Computed values

r2SCAN run on RbKVSe2S [C2/m] finished: non-SOC r2SCAN band gap = 0.82 eV
r2SCAN run on tetragonal BeTl3F5 [No. 140] finished: non-SOC r2SCAN band gap = 3.86 eV
r2SCAN run on triclinic Ca4P6O19 [No. 2] finished: non-SOC r2SCAN band gap = 6.28 eV
r2SCAN run on rhombohedral ordered Cs0.2Rb0.8I [No. 166] finished: non-SOC r2SCAN band gap = 4.53 eV
r2SCAN run on triclinic (C12H14N2)Cl2 [No. 2] finished: non-SOC r2SCAN band gap = 2.47 eV
r2SCAN run on orthorhombic PbCd2Rb4Ge [No. 38] finished: non-SOC r2SCAN band gap = 0.35 eV
r2SCAN run on monoclinic KCs2BP2 [No. 12] finished: non-SOC r2SCAN band gap = 2.25 eV
r2SCAN run on orthorhombic K2Se5 [No. 19] finished: non-SOC r2SCAN band gap = 1.05 eV
r2SCAN run on cubic PbRa2TeO6 [No. 225] finished: non-SOC r2SCAN band gap = 2.26 eV
r2SCAN run on K2MgCl3F [Immm] finished: non-SOC r2SCAN band gap = 6.00 eV
r2SCAN run on monoclinic InSbO4 [No. 14] finished: non-SOC r2SCAN band gap = 1.91 eV
r2SCAN run on monoclinic BeRbCsCl4 [No. 11] finished: non-SOC r2SCAN band gap = 6.36 eV
r2SCAN run on monoclinic In2Li2TeSe3 [No. 5] finished: non-SOC r2SCAN band gap = 1.99 eV
r2SCAN run on triclinic C19H15N3O2 [No. 2] finished: non-SOC r2SCAN band gap = 2.07 eV
r2SCAN run on tetragonal Zn2CdMg2S5 [No. 119] finished: non-SOC r2SCAN band gap = 2.81 eV
r2SCAN run on rhombohedral Cu3LaS3 [No. 148] finished: non-SOC r2SCAN band gap = 1.41 eV
r2SCAN run on monoclinic In2Ba7Se6F8 [No. 12] finished: non-SOC r2SCAN band gap = 1.70 eV
r2SCAN run on triclinic C19H12BrN3O2 [No. 2] finished: non-SOC r2SCAN band gap = 1.51 eV
r2SCAN run on CsAgCdF6 [Imma] finished: non-SOC r2SCAN band gap = 1.00 eV
r2SCAN run on monoclinic CrLaO4F [No. 12] finished: non-SOC r2SCAN band gap = 2.81 eV
r2SCAN run on triclinic TiCs2Te2Se [No. 2] finished: non-SOC r2SCAN band gap = 1.03 eV
r2SCAN run on monoclinic CuPO4 [No. 14] finished: non-SOC r2SCAN band gap = 0.49 eV
r2SCAN run on orthorhombic AgNaRb2Se2 [No. 72] finished: non-SOC r2SCAN band gap = 1.71 eV
r2SCAN run on trigonal Bi2Ba2Se5 [No. 164] finished: non-SOC r2SCAN band gap = 0.79 eV